DFT results

## Ge on Zn's site with added H near the interface of amorphous Al2O3 on amorphous InGaZn4O7, 2.3 Å into the amorphous InGaZn4O7 from interface 1
DFT (r2SCAN) results
remark: one site in one model; one charge is only metastable; the glass itself may hold the carrier; includes a wider rearrangement of the stack; its depth differs with its charge; the same calculation in HSE06 missed its lab check
Fermi level above the amorphous InGaZn₄O₇ VBM at which charge states +3 and +2 have equal formation energy: 2.07 eV
Fermi level above the amorphous InGaZn₄O₇ VBM at which charge states +3 and +1 have equal formation energy: 1.35 eV

## C40 NbSi₂
rev-vdW-DF2 in VASP results
E_form: -0.54 eV/atom
measured: formation enthalpy -138.1 kJ/mol (hexagonal, 298 K)

## substitutional O₂ on the N site in a freestanding h-BN monolayer
hybrid DFT (HSE06) results
remark: such sites, shapes and spins missed their lab check
N_↑ − N_↓ (q = +1): 0.0 μB
N_↑ − N_↓ (q = 0): 1 μB
N_↑ − N_↓ (q = -1): 0.0 μB

## zinc-blende GaAs (F-43m), interstitial Co
DD-RSH-CAM results
remark: a lower state may be missing; a further charge may be stable; this method missed its lab check
minimum stable charge state: 0.00 e